Calculated properties

trigonal Sn2P2Te5 [P-3m1] was studied in DFT (LDA), where its cell volume per atom equals 26.5 Å³ per atom.

Within DFT-r2SCAN, tetragonal CaGaAlS4 [P4/nbm] (remark: without LO-TO splitting) is found to have a maximum zone-center phonon frequency (no LO-TO splitting) of 498 cm-1.

Within DFT-r2SCAN, In4SbP3 [P-43m] is found to have an enthalpy of formation of -0.30 eV/atom.

Within PET-OMat-S (machine-learned potential), cubic Sr2AuAs [Fm-3m] is found to have an enthalpy of formation of -0.97 eV/atom.

Within DFT (LDA), cubic CaIn2O4 [Fd-3m] (remark: without LO-TO splitting) is found to have a maximum zone-center phonon frequency (no LO-TO splitting) of 597 cm-1.

Within DFT-PBEsol, MgCdSTe [R3m] is found to have a cell volume per atom of 28.3 Å³ per atom.

Within DFT-HSE06, tetragonal VSn [I4/mmm] is found to have a calculated band gap of 0.00 eV.

Within r2SCAN+rVV10, monoclinic W2OF8 [C2/m] (under biaxial strain of +3.6% in the (001) plane) is found to have a minimum optical phonon frequency ω_min at the Γ point (imaginary modes negative) of 21.43 cm-1.

Within optPBE-vdW, tetragonal Zr3ZnAl2 [P4/mmm] is found to have a calculated band gap of 0.00 eV.

rhombohedral CdHg2Zn2S5 [R3m] was studied in DFT-PBEsol, where its conduction-band effective mass equals 0.07 m₀.

Within DFT-HSE06, hexagonal Na3Sr3P2Sb [P-62m] is found to have a calculated band gap of 1.52 eV.

Within HISS, rhombohedral HgGa4Sb4Te [R3m] is found to have a calculated band gap of 0.92 eV.

orthorhombic Nb2MoAl9 [Fmmm] was studied in BEEF-vdW, where its DOS near EF (about ±0.4 eV) equals 0.343 states/eV per atom and its highest Γ-point phonon frequency of the simulation cell equals 387.7 cm-1.

InGa2Al2N5 [Cm] was studied in DFT-PBEsol, where its conduction-band effective mass equals 0.20 m₀.

tetragonal YAl3N4 [I-42m] (in the YGa3N4 lattice) was studied in DFT-r2SCAN, where its minimum optical phonon frequency ω_min at the Γ point (imaginary modes negative) equals 230.5 cm-1, its mean electronic dielectric constant ε∞ equals 5.175, its n_avg (long-wavelength limit, mean over directions) equals 2.275 and its ne − no equals 0.011.

Within SOGGA, orthorhombic CsBi2F7 [Cmmm] is found to have a minimum optical phonon frequency ω_min at the Γ point (imaginary modes negative) of -28.97 cm-1, a mean electronic dielectric constant ε∞ of 2.929 and a n_avg (long-wavelength limit, mean over directions) of 1.712.

Within DFT-r2SCAN, AlPSSe3 [P1] (remark: without LO-TO splitting) is found to have a maximum zone-center phonon frequency (no LO-TO splitting) of 507 cm-1.

Within r2SCAN+D3(BJ), trigonal HfTi2S6 [P-31m] (under biaxial strain of -1.5% in the (0001) plane) is found to have a minimum optical phonon frequency ω_min at the Γ point (imaginary modes negative) of 74.20 cm-1.

Within DD-RSH-CAM, beta-Si3N4 (at 3 GPa) is found to have a calculated lowest direct band-gap energy E_dir of 7.294 eV. When Si3N4 (γ, spinel, Fd-3m) at ambient pressure is measured, the band gap is 5.05 eV (direct).

Within PET-OMAD-S+D3(BJ) (machine-learned potential), tetragonal Ag4TiTe4 [I-42m] (under biaxial strain of -3% in the (110) plane) is found to have a cell volume per atom of 26.2 Å³ per atom.

HfZrSe2Te2 [P-3m1] was studied in optB88-vdW, where its enthalpy of formation equals -1.23 eV/atom.

Sr2Ag [Pnnm] (at 4 GPa) was studied in DFT-r2SCAN (remark: without LO-TO splitting), where its maximum zone-center phonon frequency (no LO-TO splitting) equals 157 cm-1.

Within DFT-r2SCAN, monoclinic Zn7S2Se2Te3 [C2/m] is found to have an avg. NN distance at the Zn site (6 neighbors) of 2.741 Å.

La3Cd2Sn2 [Immm] was studied in rev-vdW-DF2 (remark: doubtful: it includes the strain energy of another functional's geometry), where its enthalpy of formation equals -0.59 eV/atom.